sigma-5 (310)[001] symmetric tilt grain boundary in fcc Al with Ti impurity, 1 solute atom per 1.01 nm² | r²SCAN (remark: not checked against measurements; may depend on the cell's size) | ΔE_seg,FS from substitutional bulk Al, minimum-energy site on either fracture surface, negative if bound: -0.06 eV
baddeleyite-type hafnium oxide, complex formed by an O interstitial and a Zr-for-Hf substitution, charge -2, atom: O with 1 Zr at 2.08 Å, 2 Hf at 2.11 to 2.17 Å and 6 O at 2.34 to 2.70 Å, part of the defect | r²SCAN | O Bader charge q (ground state): -1.27 e
Ge-doped tetragonal Hf0.5Zr0.5O2 (P42/nmc) with 6.25% of the cation sites substituted, ε_xx = ε_yy = +2% referred to the polar phase's (111) plane, this phase's own lowest-energy orientation, one SQS realization, Hf15Zr15Ge2O64 | PBEsol (remark: not checked against measurements; the tetragonal cell is distorted, and is tetragonal only on average) | average high-frequency dielectric constant ε_∞: 5.25
amorphous WO3 with an OH density of 4.1 nm⁻², as a model of native W oxide, bis(ethylcyclopentadienyl)ruthenium adsorbed, A = 1.46 nm² per cell | rev-vdW-DF2//r2SCAN+rVV10 (remark: not checked against measurements; one patch of a glass that a learned potential made) | adsorption energy for molecular (undissociated) adsorption, negative if favorable: -0.97 eV
amorphous Al2O3 with 7.2 OH per nm², reaction O-H* + InCp → O-In* + CpH (InCp = (cyclopentadienyl)indium), 1.11 nm² cell, gas at 10 Pa | transition-state theory on optB88-vdW//r2SCAN+rVV10 (remark: r2SCAN+rVV10 missed its lab check on sticking probabilities; one patch of a glass that a learned potential made; the adsorbed molecule has a nearly broken bond; the slab has a lower form) | log10 of the site-normalized net reaction rate in s⁻¹ at 150 °C, with competing channels neglected: 4.0 | log10 of the site-normalized net reaction rate in s⁻¹ at 250 °C, with competing channels neglected: 3.5 | log10 of the site-normalized net reaction rate in s⁻¹ at 350 °C, with competing channels neglected: 3.0 | log10 of the site-normalized net reaction rate in s⁻¹ at 450 °C, with competing channels neglected: 2.7
a-InGaZnO4 at a low density of 5.24 g/cm³, Zn atom (bonded to 4 O at 1.85 to 2.10 Å), quenched, defect-free, sample ID 4 | r²SCAN (remark: such values missed their lab check; a learned potential made the glass) | ⁶⁷Zn quadrupolar coupling constant C_Q: 28.7 MHz | quadrupolar asymmetry: 0.86
antipolar orthorhombic (Pbca) HfO2 doped with 6.25 cat.% Ti, ε_xx = ε_yy = -3% referred to the polar phase's (111) plane, this phase's own lowest-energy orientation, one SQS realization, Hf30Ti2O64 | r2SCAN+rVV10 (remark: not checked against measurements) | relative energy (polar Pca2_1 film = 0): -31.7 meV per formula unit
the reaction cyclo[CH(SiH3)CHCHCHCH]* → (Cp)* + SiH3* on Co/Si-terminated CoSi(100) | rev-vdW-DF2 (remark: not checked against measurements) | ΔE_rxn (species adsorbed separately): -0.30 eV
Al,Si-codoped polar orthorhombic (Pca2_1) HfO2 with Al on 12.5% and Si on 6.25% of the cation sites and compensating vacancies on 3.12% of the O sites, no applied stress, one SQS realization with cell contents Hf26Al4Si2O62 | r2SCAN+rVV10 | effective coordination number of Al: 4.7 | average bond length of Al: 1.885 Å | effective coordination number of Hf: 6.2 | average bond length of Hf: 2.104 Å | effective coordination number of Si: 5.0 | average bond length of Si: 1.732 Å
neutral Na atom interacting with a neutral Pb atom in vacuum, state: lowest found, energy reference: free atoms | scalar-relativistic PBE0 (remark: not checked against measurements) | E_int at R = 0.6 Å: 769.0 eV | E_int at R = 0.7 Å: 458.4 eV | E_int at R = 0.8 Å: 288.0 eV
electron-attachment-induced fragmentation of vapor-phase IrO2H into IrO2⁻ and neutral H | CCSD(T)//ωB97X-D3(BJ) (remark: not checked against measurements; some of this molecule's thresholds have a large triples correction) | minimum energy thermochemically required for the reaction at 0 K: -0.07 eV
zero-bias MIM junction of FE ZrO2(001) (Pca2_1) with Pd(111) on both sides, sharp-interface monodomain model, 8 cation planes, fcc Pd strained to the film's in-plane cell, cubic fluorite reference for P | RPBE on r2SCAN+rVV10 geometries (remark: the same calculation in HSE06 missed its lab check; the electrode is strained by up to 5.9%) | conduction-band offset from the electrode Fermi level (P away from the interface): 2.05 eV | n-type Schottky barrier with polarisation pointing towards the interface: 2.35 eV | p-type Schottky barrier with polarisation pointing away from the interface: 1.88 eV | hole barrier height for polarization directed toward the interface: 1.58 eV
amorphous Si3N4 film surface with NH2 and NH site densities of 4.3 and 4.3 nm⁻², respectively, reaction Ru(dmbd)(CO)3 → RuC9H10O3(NH2)* (in which the surface's Si-N bond parts, with what it took from the surface in brackets; Ru(dmbd)(CO)3 = tricarbonyl(2,3-dimethylbutadiene)ruthenium) at a full inhibitor layer of acetic acid (bound by AcOH + NH2* → C2H3O2* + NH3; 4.3 per nm²), less one molecule per cell,, A = 1.16 nm² per cell | HSE06-D3(BJ)//r2SCAN+rVV10 (remark: not checked against measurements; an unconfirmed saddle; its edge-sharing tetrahedra may be unusually reactive; one patch of a glass that a learned potential made; the slab has a lower form) | ΔE‡ relative to the separated reactants: 0.86 eV | barrier height measured from the adsorbed state: 1.68 eV | ΔE_TS, inhibited minus uninhibited surface, each at its best site: -0.05 eV
TiB2 (titanium diboride) (space group P6/mmm), shear displacement by [0001] across the (11-20) plane, glide plane in the 1.51 Å interlayer gap | r²SCAN | magnitude of the slip vector: 3.222 Å
the gas-phase reaction Fe(thd)2 → Fe(thd) + thd, thd: 2,2,6,6-tetramethyl-3,5-heptanedionato | a collision-limit estimate on ωB97M(2)//PBE0-D3(BJ) (remark: not checked against measurements; a ground state's spin is unsure) | log10 k_∞ (s⁻¹), upper bound, 200 °C: -31.1 | log10 k_∞ (s⁻¹), upper bound, 300 °C: -21.8 | log10 k_∞ (s⁻¹), upper bound, 400 °C: -15.3
polar orthorhombic zirconia, Al-for-Zr substitution | DD-RSH-CAM (remark: this method missed its lab check) | trap level E_t − E_v (-1/+1): 2.10 eV | trap depth E_c − E_t (-1/+1): 4.37 eV